YTaO4 (space group P4/nbm, no. 125) was studied in SevenNet-l3i5 (machine-learned potential), where its lowest optical phonon at the zone centre (negative if imaginary) equals 37.72 cm⁻¹.
Within GGA-PBE, TaVCN (space group R3m) is found to have a volume of 10 Å³/atom.